ZnTe (F-43m) at 6.25% N occupancy of the Te site (1.1×10²¹ N atoms per cm³) (ordered neutral dopants, r2SCAN+rVV10 lattice parameters of the pristine host, spin-orbit coupling neglected) was studied in r²SCAN (remark: the same calculation in HSE06 missed its lab check), where its rise of the absorption edge equals -0.157 eV, its optical effective mass of the holes equals 0.586 m_e and its unscreened plasma energy equals 1.62 eV.

Within r²SCAN, an O atom (neighbours Ga at 1.80 Å (which has 4 O), Ga at 1.97 Å (5 O), Zn at 2.03 Å (4 O), Zn at 2.49 Å (5 O); 2.17 Å from the defect) at an O vacancy (charge +2; the missing O was bonded to 2 Ga and 2 Zn; nearest metals Ga at 2.1 Å, Zn at 2.2 Å, Zn at 2.5 Å, Ga at 2.6 Å and Ga at 3.4 Å) in amorphous mixed oxide of indium, gallium and zinc in the atomic proportions 1:2:1 (remark: such values missed their lab check; a learned potential made the glass) is found to have a quadrupole coupling C_Q of ¹⁷O of 4.26 MHz and a field-gradient asymmetry η of 0.62.

Within optB88-vdW//rev-vdW-DF2, NiCl₂* + H* → NiCl* + HCl* on Ni/Si-terminated NiSi(111) with 2.6 H/nm² precoverage (surface cell area 1.16 nm²) (remark: the same calculation in rev-vdW-DF2 missed its lab check on clean surfaces' barriers; the layer rearranges into a higher form than its reference, and a lower one may exist; it may split as it lands; the barrier may be too low, as DFT didn't follow the whole path) is found to have an activation barrier from the separately adsorbed reactants of 1.23 eV.

An O atom (bonded to 3 In and 1 Zn; 2.69 Å from the defect) at two interstitial H from a split H2 (charge 0; as one H on metal and a hydroxyl; the metals nearest to either H are In at 1.8 Å, Zn at 2.3 Å, Zn at 2.4 Å, In at 2.8 Å and In at 2.8 Å) in amorphous In-Zn-O with In:Zn = 5:1 was studied in LAK on r2SCAN geometries (remark: such values missed their lab check; a learned potential made the glass; the sign means little, as η is near 1), where its quadrupole coupling C_Q of ¹⁷O equals -2.26 MHz.

V_O with added N near the a-HfO₂/a-In₂O₃ interface (6.5 Å deep in a-In₂O₃, measured from interface 1) was studied in r²SCAN (remark: one site in one model; a lower structure may be missing; the defect moves or rebonds away from this site; includes a wider rearrangement of the stack; an unsure charge correction; its depth differs with its charge; not checked against measurements), where its passivation reaction energy (negative if exothermic) exchanging atoms with N2 molecules (Fermi level at mid-gap of amorphous In2O3) equals -2.33 eV and its passivation reaction energy (negative if exothermic) from NH3, releasing 3/2 H2 (Fermi level at mid-gap of amorphous In2O3) equals -1.34 eV.

Within rev-vdW-DF2, the reaction TiCpCl3* → TiCl3* + (Cp)* on Al-terminated γ-TiAl(110) precovered with 19.0 Ti per nm² (surface cell area 1.37 nm²) (remark: this method missed its lab check on clean surfaces' barriers; the barrier may be far too high, as the path may not begin at the reactant's lowest pose; the surface itself rearranges; the layer rearranges into a lower form than its reference; the path may rise further; only an estimate, as no saddle converged) is found to have an energy of the transition state relative to the gas-phase reactant of -5.22 eV.

Within rev-vdW-DF2, the band of the O-H stretch of OH bonded to Si (one mode per cell) at the reacting site before the step B-O-H* + Hf(NMe2)4 → B-O-Hf(NMe2)3* + HNMe2 (earlier: BCl3 binds at O-H and loses Cl as HCl, then H2O replaces the grafted group's Cl with OH, releasing HCl (twice)) on α-cristobalite SiO2(101) with 4.9 single silanols per nm² (1.6 nm² cell) (remark: such values missed their lab check in r2SCAN+rVV10) is found to have a harmonic wavenumber of 3629 cm-1.

P diffusion in bulk hcp Ru was studied in r²SCAN (remark: this method missed its lab check), where its energy of the substitutional P above the most stable state of P there equals 0.00 eV, its energy of the pair of substitutional P and a vacancy on Ru sites above the most stable state of P there equals 2.30 eV and its energy of the P interstitial or interstitialcy above the most stable state of P there equals 3.06 eV.

The band of the S-C stretch of CH2 bonded to C and S (one mode per cell) at the reacting site after the step EtSH → SEt* + H* (EtSH dissociates at a bond to H) on bare W(110) (1.1 nm² cell) was studied in GGA-PBEsol (remark: the product may have lower forms), where its mean length of the stretching bonds equals 1.845 Å.

Mg on Si's site next to interstitial O in 4H-SiC in P63mc (4H polytype, charge +1, spin 1/2, on the quasi-cubic site of Si, about C1 symmetry, nucleus: Mg with 1 O at 1.99 Å and 4 C at 2.02 to 2.46 Å, part of the defect, 2.1 Å from the atom with the most spin) was studied in HSE06 (remark: the isotropic part lacks core polarization), where its isotropic ²⁵Mg hyperfine coupling a equals 4.75 MHz and its axial ²⁵Mg hyperfine coupling b (A∥ = a + 2b) equals -4.18 MHz.

A Ta atom (bonded to 5 N at 2.05 to 2.18 Å; 2.2 Å from the defect's centre; in the electrode's outer plane) at an O vacancy (2.0 Å into the amorphous Al2O3 from the electrode's outer plane) in a stack of amorphous Al₂O₃ film with TaN(001) top and bottom electrodes and 4.8 × 10¹⁴ cm⁻² of extra oxygen was studied in r²SCAN (remark: one small model of the interface; the stack has a lower, rebuilt form; includes a wider rearrangement of the stack), where its Bader charge of Ta (ground state) equals 2.16 e.

Within r2SCAN ΔSCF on r2SCAN+rVV10 geometries, a Cl atom (in Cl3Si; bonded to Si; one of 3 alike) of reacted SiCl4 (split into Cl3Si (on Ge) and Cl (on Si)) on clean p(2×2)-reconstructed Si₀.₅Ge₀.₅(100) surface with asymmetric dimers (adsorbed at an areal density of 0.82/nm²) (remark: not checked against measurements; one random arrangement of the alloy; other products may be lower) is found to have a core-level Cl 2p3/2 binding-energy shift (relative to Cl bonded to Si in gaseous SiCl4) of -1.98 eV, an initial-state part of the Cl 2p3/2 shift (relative to Cl bonded to Si in gaseous SiCl4) of -0.19 eV and a final-state (screening) part of the Cl 2p3/2 shift (relative to Cl bonded to Si in gaseous SiCl4) of -1.79 eV.